Relaxed structures from a DFT study of these cases:
- an O vacancy with added F near the interface of monoclinic HfO2(001) on amorphous SiO2
- an O vacancy near the interface of monoclinic HfO2(001) on amorphous SiO2

They can include metastable forms and reference structures, such as a clean host or a free molecule. Learned potentials proposed many of the starting structures, and made any amorphous part.

A periodic cell (FHf50O177Si39, charge +1), relaxed in r2SCAN:
267
Lattice="11.4649 0 0 0.1224 11.5557 0 0 0 26.6217" pbc="T T T"
O 0.532 4.075 0.037
O 10.496 1.828 0.089
O 2.888 8.639 0.078
O 7.944 8.838 0.101
O 3.454 11.318 0.078
O 1.185 6.725 0.197
O 6.164 4.162 0.297
O 2.789 2.294 0.503
O 9.649 5.293 0.517
O 0.597 9.308 0.504
O 7.453 0.245 0.627
O 5.475 7.008 0.737
Hf 5.679 11.399 0.692
Hf 3.565 6.779 0.932
Hf 10.006 9.011 0.964
Hf 0.788 2.231 1.201
Hf 7.775 4.485 1.233
Hf 9.133 0.779 1.389
Hf 4.74 3.189 1.377
Hf 2.422 10.096 1.534
Hf 0.147 5.579 1.567
O 3.63 4.899 1.742
Hf 6.842 7.978 1.664
O 1.204 0.31 1.761
O 8.32 2.679 1.8
O 5.878 9.717 1.886
O 10.648 7.351 1.992
O 5.494 1.447 2.364
O 10.149 10.685 2.395
O 0.933 3.77 2.527
O 7.769 6.159 2.458
O 3.312 8.353 2.555
O 10.83 1.747 2.725
O 8.633 8.665 2.712
O 6.315 4.018 2.823
O 1.694 6.272 2.811
O 3.888 10.967 2.754
O 3.562 2.85 3.219
O 10.348 5.114 3.222
O 8.166 0.556 3.286
O 1.271 9.735 3.263
O 5.909 7.572 3.489
Hf 0.234 0.001 3.633
Hf 7.172 2.291 3.678
Hf 2.646 4.619 3.678
Hf 9.518 6.967 3.696
Hf 4.862 9.345 3.732
Hf 4.007 1.052 4.01
Hf 10.883 3.352 4.132
Hf 1.802 7.931 4.112
Hf 8.692 10.294 4.082
Hf 6.346 5.684 4.163
O 1.967 0.781 4.393
O 6.68 10.027 4.447
O 8.879 3.05 4.49
O 4.349 5.382 4.471
O 11.256 7.557 4.552
O 5.898 1.308 5.034
O 10.577 10.544 5.039
O 1.336 3.635 5.085
O 8.249 5.924 5.112
O 3.679 8.241 5.151
O 11.176 1.464 5.318
O 4.399 10.721 5.338
O 6.632 3.779 5.401
O 2.095 6.081 5.406
O 8.975 8.383 5.36
O 3.629 2.051 5.887
O 1.397 8.979 5.911
O 8.312 11.276 5.929
O 10.527 4.379 5.95
O 5.987 6.587 6.05
Hf 1.627 1.735 6.25
Hf 8.514 4.052 6.34
Hf 10.883 8.627 6.316
Hf 6.311 10.954 6.282
Hf 3.962 6.352 6.363
Hf 9.936 0.41 6.685
Hf 5.349 2.737 6.706
Hf 3.145 9.647 6.727
Hf 0.806 5.067 6.756
Hf 7.732 7.341 6.768
O 2.19 11.45 7.038
O 8.967 2.211 7.089
O 4.407 4.529 7.137
O 6.738 9.112 7.089
O 11.362 6.868 7.219
O 10.922 10.274 7.643
O 6.25 1.041 7.662
O 1.695 3.356 7.69
O 8.608 5.651 7.767
O 4.039 7.954 7.762
O 0.145 1.292 7.917
O 4.816 10.517 7.933
O 7.056 3.616 8.045
O 2.485 5.917 8.042
O 9.385 8.192 8.011
O 8.879 0.085 8.519
O 4.3 2.418 8.526
O 2.046 9.3 8.51
O 11.199 4.721 8.586
O 6.702 7.034 8.687
Hf 7.964 1.862 8.895
Hf 5.7 8.809 8.932
Hf 1.141 11.123 8.851
Hf 3.373 4.209 8.964
Hf 10.278 6.524 9.034
Hf 4.759 0.596 9.275
Hf 0.24 2.902 9.301
Hf 9.425 9.818 9.33
Hf 7.136 5.22 9.433
Hf 2.534 7.552 9.434
O 2.761 0.224 9.69
O 9.696 2.515 9.746
O 7.429 9.555 9.7
O 5.135 4.888 9.858
O 0.569 7.095 9.923
O 11.317 10.132 10.201
O 6.643 0.848 10.272
O 2.075 3.179 10.293
O 9.007 5.43 10.405
O 4.458 7.745 10.389
O 0.511 1.005 10.523
O 5.175 10.232 10.531
O 2.869 5.619 10.649
O 7.422 3.308 10.662
O 9.723 7.945 10.705
O 4.365 1.639 11.043
O 2.137 8.831 11.129
O 9.022 10.934 11.117
O 11.311 3.962 11.162
Hf 2.369 1.215 11.512
Hf 9.355 3.665 11.498
O 6.735 6.114 11.505
Hf 4.733 5.927 11.626
Hf 7.106 10.459 11.581
Hf 0.141 8.205 11.713
Hf 6.161 2.222 11.803
Hf 10.816 11.464 11.772
Hf 3.866 9.462 11.896
Hf 1.577 4.616 12.023
Hf 8.418 7.025 12.34
O 7.533 8.75 12.345
F 9.743 1.794 12.409
O 4.979 3.871 12.439
O 3.084 11.164 12.415
O 1.487 6.856 12.624
O 11.044 9.788 12.722
O 2.514 2.914 12.836
O 7.399 0.611 12.876
O 4.03 7.706 13.007
O 0.67 0.65 13.134
O 9.298 4.78 13.136
O 10.464 6.944 13.097
O 5.519 10.547 13.119
O 3.315 5.371 13.331
O 4.653 1.587 13.515
O 7.195 2.943 13.487
Si 3.967 3.164 13.523
O 0.451 4.708 13.63
Si 2.753 6.877 13.631
Si 10.551 5.486 13.931
Si 4.967 0.111 14.181
Si 7.546 1.565 14.177
O 8.078 6.922 14.321
O 1.663 9.832 14.279
Si 0.878 11.294 14.46
O 6.277 0.703 15.136
O 3.927 3.418 15.076
O 2.345 7.419 15.105
O 10.855 11.041 15.105
O 4.159 11.045 15.293
O 10.399 5.361 15.537
O 8.989 9.116 15.48
O 1.65 0.45 15.637
Si 1.639 8.812 15.557
O 8.24 1.78 15.653
Si 8.223 7.681 15.721
O 11.552 8.656 15.961
Si 10.361 9.774 16.009
O 6.761 7.915 16.36
Si 2.948 11.147 16.361
Si 6.85 1.556 16.531
Si 4.495 3.639 16.552
O 5.927 2.854 16.699
O 4.639 5.226 16.713
O 2.453 9.634 16.711
O 9.004 6.908 16.941
Si 10.221 5.854 17.067
O 10.14 10.289 17.511
O 3.397 0.366 17.638
O 3.404 3.03 17.563
O 0.106 6.586 17.574
O 4.548 7.741 17.629
Si 6.07 8.306 17.753
O 6.979 0.762 17.881
Si 4.143 6.196 17.917
O 6.259 9.898 17.89
O 2.574 6.045 18.131
O 9.966 4.697 18.214
Si 3.025 1.731 18.44
O 1.453 1.695 18.757
Si 1.151 6.392 18.783
Si 6.92 11.005 18.855
O 6.657 7.662 19.134
Si 9.998 10.568 19.087
O 4.961 5.657 19.201
O 10.663 0.374 19.433
O 8.399 10.663 19.421
O 1.289 7.742 19.635
O 3.978 1.762 19.727
Si 10.67 4.394 19.68
O 0.625 5.176 19.707
Si 0.298 1.468 19.877
O 10.696 9.381 19.937
O 10.936 2.838 19.977
Si 6.129 6.412 20.021
O 5.827 11.267 20.003
O 7.362 5.428 20.301
Si 0.684 8.933 20.514
O 1.756 10.162 20.479
Si 4.757 0.79 20.755
O 9.781 4.899 20.932
O 1.063 1.015 21.252
O 5.446 6.813 21.445
O 5.835 1.7 21.525
O 3.578 0.062 21.62
Si 8.309 5.02 21.55
Si 2.106 11.269 21.63
O 5.223 4.19 21.973
O 7.75 3.591 22.14
O 0.519 8.472 22.059
Si 6.25 3 22.375
Si 5.024 5.699 22.546
O 8.268 6.204 22.677
O 3.531 5.819 23.086
O 1.641 10.619 23.058
Si 0.704 9.314 23.426
O 5.984 5.841 23.841
O 6.074 2.483 23.907
Si 7.378 6.611 23.989
O 10.724 9.761 23.97
O 10.142 0.677 24.313
O 7.105 8.174 24.251
O 11.233 2.973 24.398
O 1.707 4.668 24.351
Si 3.216 5.169 24.548
O 8.251 10.436 24.506
O 3.544 1.428 24.579
O 1.327 8.386 24.59
O 10.704 5.491 24.741
Si 9.787 10.759 24.803
Si 4.817 2.431 24.901
O 4.144 3.888 24.931
Si 0.327 4.348 25.047
Si 11.096 1.599 25.189
O 8.139 6.024 25.302
Si 7.26 9.416 25.297
O 1.134 1.067 25.659
O 3.454 6.223 25.692
O 5.924 10.19 25.728
Si 9.685 6.207 25.765
Si 2.768 1.089 25.965
O 10.145 7.714 26
Si 1.387 8.209 26.188
O 5.226 1.826 26.371
O 9.968 10.765 26.421

A periodic cell (FHf50O177Si39, charge +1), relaxed in r2SCAN:
267
Lattice="11.4649 0 0 0.1224 11.5557 0 0 0 26.6217" pbc="T T T"
O 0.534 4.083 0.042
O 10.491 1.84 0.093
O 2.887 8.647 0.085
O 7.944 8.849 0.105
O 3.45 11.323 0.085
O 1.184 6.734 0.208
O 6.146 4.164 0.292
O 2.783 2.299 0.509
O 9.654 5.298 0.53
O 0.594 9.314 0.509
O 7.454 0.263 0.613
O 5.472 7.017 0.741
Hf 5.682 11.409 0.671
Hf 3.561 6.786 0.932
Hf 10.001 9.023 0.965
Hf 0.782 2.239 1.207
Hf 7.758 4.501 1.221
Hf 9.127 0.794 1.388
Hf 4.724 3.197 1.373
Hf 2.413 10.104 1.54
Hf 0.14 5.586 1.571
O 3.615 4.909 1.749
Hf 6.833 7.998 1.664
O 1.193 0.318 1.769
O 8.311 2.698 1.802
O 5.862 9.737 1.886
O 10.641 7.361 1.997
O 5.48 1.458 2.364
O 7.756 6.174 2.449
O 10.138 10.7 2.399
O 0.922 3.778 2.536
O 3.299 8.361 2.563
O 10.82 1.756 2.733
O 8.623 8.68 2.716
O 6.303 4.034 2.813
O 1.677 6.28 2.825
O 3.863 10.976 2.773
O 3.551 2.862 3.228
O 10.335 5.122 3.228
O 8.145 0.566 3.276
O 1.257 9.745 3.272
O 5.897 7.589 3.488
Hf 0.223 0.011 3.64
Hf 7.151 2.304 3.67
Hf 2.63 4.628 3.685
Hf 9.506 6.979 3.693
Hf 4.847 9.359 3.735
Hf 3.986 1.063 4.016
Hf 10.87 3.362 4.138
Hf 1.785 7.94 4.116
Hf 8.681 10.314 4.083
Hf 6.328 5.698 4.152
O 1.947 0.801 4.402
O 8.866 3.037 4.507
O 4.331 5.4 4.474
O 6.669 10.039 4.456
O 11.238 7.572 4.558
O 5.877 1.323 5.036
O 10.561 10.555 5.047
O 1.319 3.642 5.099
O 8.228 5.937 5.1
O 3.661 8.253 5.157
O 11.159 1.476 5.335
O 4.385 10.732 5.345
O 6.61 3.791 5.379
O 2.073 6.084 5.418
O 8.959 8.399 5.364
O 3.608 2.055 5.907
O 10.51 4.4 5.949
O 1.38 8.98 5.923
O 8.296 11.325 5.923
O 5.969 6.607 6.045
Hf 1.606 1.749 6.268
Hf 8.495 4.07 6.326
Hf 10.866 8.641 6.32
Hf 6.296 10.98 6.28
Hf 3.941 6.365 6.364
Hf 9.921 0.429 6.701
Hf 5.331 2.761 6.704
Hf 3.127 9.658 6.73
Hf 0.787 5.064 6.77
Hf 7.71 7.364 6.758
O 2.149 11.451 7.03
O 4.384 4.544 7.141
O 6.74 9.149 7.104
O 9.009 2.262 7.159
O 11.334 6.867 7.222
O 10.901 10.294 7.647
O 6.24 1.065 7.668
O 1.667 3.364 7.714
O 8.582 5.68 7.742
O 4.028 7.966 7.768
O 0.117 1.304 7.95
O 4.801 10.54 7.93
O 7.034 3.643 7.979
O 2.461 5.926 8.043
O 9.37 8.219 8.021
O 8.839 0.089 8.528
O 4.306 2.446 8.549
O 2.04 9.31 8.519
O 11.139 4.697 8.615
O 6.671 7.06 8.668
Hf 7.931 1.887 8.897
Hf 5.685 8.831 8.93
Hf 1.125 11.127 8.852
Hf 3.331 4.217 8.969
Hf 10.259 6.542 9.021
Hf 4.741 0.611 9.277
Hf 9.396 9.839 9.341
Hf 0.178 2.89 9.365
Hf 7.075 5.229 9.378
Hf 2.53 7.555 9.442
O 2.745 0.281 9.645
O 7.424 9.541 9.745
O 9.643 2.409 9.948
O 5.101 4.92 9.856
O 0.56 7.077 9.904
O 11.297 10.101 10.193
O 6.64 0.842 10.277
O 2.025 3.177 10.303
O 8.95 5.434 10.341
O 4.459 7.743 10.398
O 0.495 0.971 10.539
O 7.306 3.343 10.517
O 5.161 10.24 10.516
O 2.854 5.595 10.651
O 9.72 7.906 10.726
O 4.369 1.628 11.078
O 2.131 8.799 11.127
O 9.008 10.992 11.173
O 11.256 3.89 11.255
Hf 2.351 1.211 11.507
Hf 9.216 3.805 11.465
O 6.745 6.132 11.538
Hf 4.74 5.932 11.639
Hf 7.076 10.46 11.607
Hf 0.156 8.156 11.706
Hf 6.176 2.191 11.794
Hf 10.851 11.37 11.79
Hf 3.875 9.452 11.901
Hf 1.585 4.58 12.048
O 3.025 11.132 12.321
Hf 8.428 7.058 12.411
O 7.565 8.792 12.408
O 5.1 3.845 12.544
O 1.498 6.815 12.592
O 11.059 9.733 12.722
O 2.594 2.881 12.825
O 7.896 2.932 12.945
O 7.216 0.621 12.951
O 4.033 7.694 13.005
O 0.681 0.632 13.14
O 9.36 4.962 13.081
O 5.465 10.496 13.089
O 10.519 7.056 13.192
F 9.695 1.229 13.319
O 3.334 5.366 13.294
O 4.837 1.59 13.617
Si 4.036 3.092 13.56
Si 2.755 6.859 13.616
O 0.477 4.734 13.662
Si 8.19 1.607 13.798
Si 10.605 5.566 13.957
Si 5.045 0.03 14.255
O 1.62 9.824 14.28
O 8.083 6.929 14.372
Si 0.847 11.286 14.484
O 3.838 3.456 15.077
O 2.325 7.402 15.079
O 3.914 11.031 15.06
O 10.811 11.002 15.076
O 6.126 0.217 15.436
O 8.105 1.73 15.388
O 8.973 9.111 15.55
O 10.409 5.371 15.552
Si 1.626 8.796 15.551
O 1.536 0.432 15.716
Si 8.229 7.67 15.784
O 11.542 8.627 15.963
Si 10.364 9.758 16.029
Si 6.791 1.369 16.343
Si 2.913 11.133 16.312
O 6.764 7.867 16.408
O 5.896 2.71 16.511
Si 4.516 3.578 16.527
O 2.452 9.611 16.698
O 4.723 5.159 16.752
O 9.033 6.897 16.988
Si 10.257 5.849 17.094
O 3.457 0.351 17.548
O 10.225 10.315 17.521
O 3.432 3.004 17.564
O 0.154 6.568 17.582
O 4.564 7.707 17.649
O 7.14 0.776 17.793
Si 6.073 8.312 17.785
Si 4.192 6.149 17.929
O 6.287 9.9 17.879
O 2.617 5.99 18.132
O 10.011 4.684 18.233
Si 3.058 1.68 18.401
O 1.486 1.617 18.723
Si 1.204 6.372 18.79
Si 6.995 11.044 18.778
Si 10.043 10.56 19.097
O 4.996 5.646 19.236
O 6.661 7.686 19.174
O 8.443 10.643 19.395
O 10.696 0.359 19.492
O 1.353 7.727 19.635
O 3.985 1.715 19.704
Si 10.715 4.379 19.7
O 0.658 5.181 19.735
Si 0.357 1.444 19.88
O 10.742 9.355 19.927
O 5.912 11.319 19.939
O 11.018 2.828 19.981
Si 6.154 6.422 20.048
O 7.399 5.45 20.325
Si 0.731 8.917 20.507
O 1.802 10.146 20.474
Si 4.806 0.774 20.723
O 9.808 4.861 20.952
O 1.148 1.009 21.247
O 5.845 1.706 21.521
O 5.471 6.819 21.474
O 3.652 0.013 21.602
Si 8.336 5.01 21.567
Si 2.172 11.249 21.62
O 5.23 4.191 21.977
O 0.554 8.467 22.057
O 7.758 3.588 22.153
Si 6.255 2.999 22.374
Si 5.036 5.696 22.557
O 8.298 6.183 22.711
O 3.541 5.824 23.092
O 1.695 10.606 23.052
Si 0.737 9.317 23.418
O 6.067 2.482 23.908
O 5.994 5.825 23.858
Si 7.386 6.595 24.003
O 10.761 9.783 23.963
O 10.136 0.688 24.317
O 7.112 8.161 24.259
O 11.236 2.981 24.403
O 1.702 4.687 24.352
Si 3.215 5.175 24.549
O 8.271 10.419 24.496
O 3.534 1.428 24.581
O 1.335 8.385 24.595
O 10.699 5.497 24.75
Si 9.802 10.76 24.797
Si 4.809 2.432 24.896
O 4.131 3.888 24.935
Si 0.327 4.357 25.052
Si 11.092 1.608 25.192
O 8.132 6.02 25.334
Si 7.27 9.414 25.289
O 1.127 1.071 25.669
O 3.454 6.225 25.697
O 5.935 10.195 25.716
Si 9.683 6.211 25.777
Si 2.761 1.093 25.969
O 10.14 7.721 26.006
Si 1.386 8.215 26.191
O 5.216 1.828 26.369
O 9.972 10.77 26.419

A periodic cell (FHf50O177Si39, charge +2, net moment 1 μB), relaxed in r2SCAN:
267
Lattice="11.4649 0 0 0.1224 11.5557 0 0 0 26.6217" pbc="T T T"
O 0.537 4.088 0.041
O 10.512 1.847 0.097
O 2.857 8.657 0.093
O 7.946 8.844 0.124
O 3.43 11.321 0.052
O 1.165 6.747 0.208
O 6.18 4.174 0.28
O 2.774 2.286 0.49
O 9.656 5.295 0.517
O 0.56 9.34 0.473
O 7.374 0.336 0.658
O 5.44 7.029 0.746
Hf 5.478 11.401 0.805
Hf 3.528 6.784 0.938
Hf 9.99 8.996 0.979
Hf 0.805 2.247 1.198
Hf 7.788 4.479 1.22
Hf 9.226 0.785 1.427
Hf 4.748 3.219 1.353
Hf 2.367 10.092 1.541
Hf 0.142 5.578 1.569
O 3.619 4.896 1.731
Hf 6.834 7.956 1.667
O 1.184 0.316 1.765
O 8.3 2.639 1.763
O 5.893 9.709 1.895
O 10.644 7.352 1.996
O 5.515 1.435 2.328
O 7.758 6.15 2.445
O 10.164 10.678 2.411
O 0.928 3.759 2.54
O 3.294 8.376 2.564
O 10.796 1.734 2.717
O 8.629 8.662 2.72
O 3.932 11.001 2.656
O 6.319 4.002 2.803
O 1.701 6.268 2.807
O 8.148 0.537 3.248
O 3.589 2.849 3.21
O 10.337 5.106 3.215
O 1.267 9.742 3.275
O 5.904 7.571 3.492
Hf 0.231 0.003 3.662
Hf 7.167 2.285 3.678
Hf 2.644 4.614 3.685
Hf 9.513 6.966 3.706
Hf 4.858 9.336 3.728
Hf 3.99 1.055 4.021
Hf 10.881 3.355 4.147
Hf 1.796 7.92 4.129
Hf 8.683 10.29 4.098
Hf 6.337 5.674 4.16
O 1.967 0.784 4.386
O 8.877 3.021 4.489
O 4.341 5.38 4.466
O 6.673 10.022 4.454
O 11.247 7.558 4.553
O 5.882 1.312 5.015
O 10.567 10.549 5.049
O 1.336 3.63 5.091
O 8.239 5.925 5.096
O 3.674 8.239 5.152
O 11.177 1.465 5.322
O 4.378 10.725 5.303
O 6.626 3.775 5.371
O 2.083 6.075 5.405
O 8.969 8.39 5.362
O 3.618 2.042 5.894
O 10.52 4.388 5.936
O 1.387 8.967 5.916
O 8.297 11.32 5.913
O 5.978 6.586 6.04
Hf 1.616 1.741 6.278
Hf 8.503 4.061 6.335
Hf 10.874 8.628 6.33
Hf 6.296 10.967 6.279
Hf 3.95 6.354 6.37
Hf 9.926 0.419 6.71
Hf 5.339 2.754 6.71
Hf 3.133 9.647 6.732
Hf 0.798 5.055 6.778
Hf 7.714 7.354 6.766
O 2.155 11.441 7.017
O 9.017 2.253 7.15
O 4.392 4.532 7.135
O 6.744 9.14 7.094
O 11.344 6.856 7.218
O 10.907 10.281 7.643
O 6.243 1.053 7.656
O 1.675 3.349 7.705
O 8.589 5.666 7.736
O 4.035 7.953 7.761
O 0.123 1.293 7.94
O 4.803 10.53 7.91
O 7.04 3.631 7.974
O 2.467 5.912 8.035
O 9.377 8.207 8.016
O 8.847 0.081 8.521
O 4.312 2.438 8.539
O 2.047 9.301 8.51
O 11.148 4.687 8.605
O 6.682 7.054 8.662
Hf 7.938 1.878 8.902
Hf 5.69 8.823 8.933
Hf 1.131 11.118 8.855
Hf 3.339 4.209 8.976
Hf 10.266 6.533 9.028
Hf 4.743 0.602 9.277
Hf 9.401 9.825 9.349
Hf 0.181 2.881 9.37
Hf 7.08 5.222 9.387
Hf 2.536 7.546 9.449
O 2.748 0.278 9.633
O 7.426 9.538 9.738
O 9.646 2.403 9.943
O 5.106 4.912 9.851
O 0.567 7.064 9.902
O 11.304 10.099 10.189
O 6.644 0.84 10.27
O 2.03 3.175 10.296
O 8.962 5.423 10.336
O 4.469 7.74 10.391
O 0.499 0.967 10.532
O 7.313 3.337 10.514
O 5.163 10.238 10.508
O 2.863 5.593 10.649
O 9.727 7.904 10.715
O 4.371 1.623 11.068
O 2.138 8.787 11.12
O 9.014 10.982 11.167
O 11.26 3.881 11.251
Hf 2.353 1.209 11.508
Hf 9.221 3.799 11.473
O 6.752 6.12 11.528
Hf 4.744 5.923 11.646
Hf 7.079 10.459 11.609
Hf 0.161 8.147 11.707
Hf 6.177 2.188 11.795
Hf 10.855 11.367 11.793
Hf 3.884 9.446 11.901
Hf 1.586 4.579 12.054
O 3.024 11.122 12.304
Hf 8.427 7.053 12.423
O 7.559 8.785 12.398
O 5.1 3.847 12.536
O 1.502 6.808 12.593
O 11.064 9.725 12.713
O 2.598 2.879 12.82
O 7.225 0.619 12.944
O 7.89 2.931 12.943
O 4.039 7.68 12.997
O 0.69 0.632 13.133
O 9.361 4.958 13.086
O 5.463 10.501 13.087
O 10.518 7.051 13.187
F 9.699 1.241 13.303
O 3.334 5.359 13.296
O 4.845 1.595 13.605
Si 4.038 3.097 13.561
Si 2.758 6.855 13.62
O 0.473 4.729 13.66
Si 8.194 1.607 13.797
Si 10.606 5.565 13.965
Si 5.046 0.037 14.256
O 1.625 9.83 14.276
O 8.076 6.929 14.373
Si 0.85 11.291 14.484
O 3.835 3.452 15.077
O 2.329 7.409 15.076
O 10.807 11.005 15.054
O 3.907 11.059 15.058
O 6.131 0.226 15.431
O 8.111 1.732 15.385
O 8.978 9.108 15.536
O 10.421 5.387 15.56
Si 1.631 8.805 15.552
O 1.527 0.437 15.721
Si 8.225 7.676 15.787
O 11.547 8.64 15.964
Si 10.364 9.766 16.019
Si 6.792 1.38 16.342
Si 2.911 11.147 16.318
O 6.761 7.885 16.407
O 5.899 2.724 16.5
Si 4.516 3.588 16.527
O 4.71 5.171 16.746
O 2.461 9.62 16.695
O 9.024 6.9 16.99
Si 10.254 5.861 17.105
O 10.214 10.338 17.503
O 3.446 0.363 17.557
O 3.437 3.015 17.569
O 0.142 6.591 17.606
O 4.559 7.718 17.644
O 7.131 0.791 17.793
Si 6.065 8.327 17.783
Si 4.184 6.161 17.926
O 6.276 9.917 17.878
O 2.609 6.011 18.138
O 10.007 4.694 18.242
Si 3.055 1.697 18.41
O 1.484 1.645 18.736
Si 1.198 6.38 18.807
Si 6.988 11.057 18.776
Si 10.037 10.577 19.081
O 4.992 5.657 19.232
O 6.651 7.704 19.175
O 8.439 10.656 19.388
O 10.697 0.369 19.485
O 3.985 1.729 19.712
Si 10.708 4.389 19.71
O 0.658 5.178 19.741
O 1.342 7.721 19.679
Si 0.349 1.459 19.883
O 10.734 9.365 19.902
O 5.911 11.331 19.945
O 10.999 2.837 20
Si 6.145 6.438 20.044
O 7.391 5.47 20.331
Si 0.709 8.931 20.512
O 1.792 10.149 20.489
Si 4.805 0.784 20.728
O 9.804 4.888 20.962
O 1.136 1.017 21.254
O 5.845 1.71 21.537
O 5.459 6.826 21.475
O 3.646 0.025 21.606
Si 8.331 5.038 21.571
Si 2.167 11.262 21.621
O 5.218 4.192 21.984
O 0.487 8.517 22.071
O 7.753 3.617 22.167
Si 6.257 3.01 22.377
Si 5.027 5.7 22.552
O 8.28 6.22 22.716
O 3.535 5.823 23.101
O 1.692 10.627 23.065
Si 0.731 9.345 23.43
O 6.077 2.5 23.92
O 5.979 5.827 23.861
Si 7.36 6.613 24.007
O 10.789 9.819 24.068
O 10.091 0.715 24.342
O 7.038 8.173 24.307
O 11.216 3 24.4
O 1.712 4.665 24.357
O 8.26 10.4 24.492
O 3.542 1.439 24.561
Si 3.219 5.174 24.555
O 1.341 8.38 24.579
O 10.71 5.516 24.747
Si 9.771 10.789 24.82
Si 4.817 2.438 24.9
O 4.137 3.894 24.978
Si 0.328 4.368 25.046
Si 11.087 1.626 25.181
O 8.127 6.045 25.332
Si 7.266 9.419 25.32
O 1.119 1.066 25.632
O 3.432 6.234 25.704
Si 9.68 6.217 25.766
O 6 10.289 25.819
Si 2.749 1.102 25.929
O 10.136 7.727 26.009
Si 1.364 8.221 26.173
O 5.199 1.827 26.381
O 9.845 10.828 26.47
